Computed values

r²SCAN+rVV10 predicts that an adsorbed W monomer on compressively strained Ir(111) (1.5%, biaxial) has a nearest-neighbor Ir distance at the lowest-energy site of 2.34 Å, a height above the topmost atom of the clean surface at the most stable adsorption site of 1.81 Å, a Bader charge at the preferred adsorption site of 0.86 e, an absolute Hirshfeld spin moment of the adatom at its most stable site of 0.00 Bohr magnetons and a relative energy of the hcp site with respect to the fcc site of -0.173 eV.